Simulation summary

DFT (PBEsol) gives Ca1 Rb2 Sn1 Te4 (I-42m, No. 121) a conduction-band effective mass of 0.38 mₑ. vdW-DF-cx predicts that C5H7N11O6 (P-1, No. 2) has a conduction-band effective mass of 4.79 mₑ. rev-vdW-DF2 predicts that ordered GeS0.5Se0.5 (Pmc21, No. 26) has a conduction-band effective mass of 0.24 mₑ. r2SCAN meta-GGA gives RbCrTeO6 (P312) (at 5 GPa) a conduction-band effective mass of 3.68 mₑ.